r²SCAN+rVV10 gives the TaN (101̄0) [P6̄m2]/hexagonal C (0001) interface a W_sep of 0.45 J m⁻², a shortest film–substrate distance of 3.39 Å and an interfacial contact potential of 1.13 eV.